{"compound": "VF2 (vanadium difluoride)", "space_group": "Pnma", "method": "hybrid DFT (HSE06)", "theoretical electronic band gap [eV]": 3.61}